DFT results

PBEsol + non-self-consistent spin-orbit coupling on rescaled r2SCAN geometries run on HfAl3 in I4/mmm, unsupported (001) film with a thickness of 2.88 nm, made, D022 structure, 13 atomic layers, both faces Al-terminated finished: g(E_F), electronic density of states per atom at the Fermi level = 0.349 states/(eV atom)
DFT-r2SCAN run on Al3Zr in I4/mmm, free-standing 0.44 nm thick (101) film, D023 structure, 9 atomic layers, both faces Al-terminated and cut 0.49 Å above the next Al layer (remark: the relaxation wasn't fully converged; magnetic here, unlike the bulk, perhaps spuriously; functionals differ widely on its moments) finished: g(E_F), electronic density of states per atom at the Fermi level = 0.614 states/(eV atom)
PBEsol on rescaled r2SCAN geometries run on IrSi in Pnma, freestanding [010]-oriented nanowire, 1.33 nm in diameter,, 32 atoms per repeat, as Ir16Si16 finished: g(E_F), electronic density of states per atom at the Fermi level = 0.568 states/(eV atom)
PBEsol + non-self-consistent spin-orbit coupling on rescaled r2SCAN geometries run on NbP in I41md, unsupported (100) film with a thickness of 0.67 nm, made, 4 atomic layers, with 2.6 H atoms/nm² adsorbed in an ordered layer on the top face finished: DOS(E_F) normalised by the number of atoms in the conductor = 0.660 states/(eV atom)
PBEsol on rescaled r2SCAN geometries run on Cu in Fm-3m, free-standing 1.14 nm thick (110) film, 9 atomic layers, with 5.5 O atoms/nm² adsorbed in an ordered layer on the top face finished: DOS(E_F) normalised by the number of atoms in the conductor = 0.306 states/(eV atom)
PBEsol on rescaled r2SCAN geometries run on TaC in Fm-3m, unsupported (110) film with a thickness of 1.74 nm, made, 11 atomic layers finished: g(E_F), electronic density of states per atom at the Fermi level = 0.345 states/(eV atom)
LDA on PBEsol geometries run on W in Im-3m, random distribution of Ti on the W sublattice, 12.0 per 100 lattice sites finished: g(E_F), electronic density of states per atom at the Fermi level = 0.40 states/(eV atom)
LDA on PBEsol geometries run on CoSi2 in Fm-3m, random distribution of F on the Co sublattice, 2.9 per 100 lattice sites, or 9% of the Co sites (remark: many defects may have changed form on relaxing; not fully relaxed) finished: g(E_F), electronic density of states per atom at the Fermi level = 0.28 states/(eV atom)